Calculated properties

r2SCAN+rVV10 gives Cu2HgSnSe4 [I-4] a density of 6.52 g/cm^3, an E_hull (compound itself excluded from the hull) of 9 meV per atom, an atomization energy per atom of 3.23 eV per atom and a Fermi-level density of states of 0.01 per eV per atom. As measured, Cu2HgSnSe4 (tetragonal, I-42m) has a density of 6.47 g/cm³ (experimental density).

r2SCAN predicts that Ti6C [P-31c, No. 163] (nonmagnetic calculation) has a density of 4.49 g/cm^3, an atomization energy per atom of 5.36 eV per atom and a Fermi-level density of states of 0.524 per eV per atom.

PBEsol predicts that Ti3SiC2 [P63/mmc] has a density of 4.61 g/cm^3, an E_hull (compound itself excluded from the hull) of -24 meV per atom and a Fermi-level density of states of 0.35 per eV per atom. In the lab, it shows a density of 4520 kg/m³.

r2SCAN+rVV10 predicts that RuTeSe [P213, No. 198] has a density of 8.61 g/cm^3, an E_hull (compound itself excluded from the hull) of 12 meV per atom and an atomization energy per atom of 4.44 eV per atom.

r2SCAN predicts that ZrNbCo4 [F-43m, No. 216] has a density of 8.64 g/cm^3, an E_hull (compound itself excluded from the hull) of 84 meV per atom, an atomization energy per atom of 5.25 eV per atom and a Fermi-level density of states of 0.94 per eV per atom.

HSE06+D3 gives SbAs7Te8Se4 [R3m, No. 160] (nonmagnetic calculation) a density of 6.54 g/cm^3.

r2SCAN gives Bi2Ta6O19 [P63/mcm, No. 193] a density of 8.65 g/cm^3, an E_hull (compound itself excluded from the hull) of 37 meV per atom, an atomization energy per atom of 6.59 eV per atom and a Fermi-level density of states of 0.01 per eV per atom.

rev-vdW-DF2 predicts that ordered Zr0.5Ti0.5Te2 [P2/m, No. 10] has a density of 6.38 g/cm^3, an E_hull (compound itself excluded from the hull) of 12 meV per atom and a Fermi-level density of states of 0.42 per eV per atom.

r2SCAN+rVV10 gives HfSeS [P3m1, No. 156] a density of 6.74 g/cm^3, an E_hull (compound itself excluded from the hull) of 2 meV per atom and an atomization energy per atom of 5.83 eV per atom.

r2SCAN+rVV10 gives Mg2VN3 [Cmc21] a density of 3.29 g/cm^3, an E_hull (compound itself excluded from the hull) of -100 meV per atom and an atomization energy per atom of 5.02 eV per atom.

r2SCAN predicts that Pr4Ni8H [Pmm2, No. 25] (nonmagnetic calculation) has a density of 8.62 g/cm^3 and a Fermi-level density of states of 0.322 per eV per atom.

r2SCAN predicts that MnNiAl2 [I4/mmm, No. 139] has a density of 5.46 g/cm^3, an E_hull (compound itself excluded from the hull) of 82 meV per atom, an atomization energy per atom of 4.18 eV per atom and a Fermi-level density of states of 0.56 per eV per atom.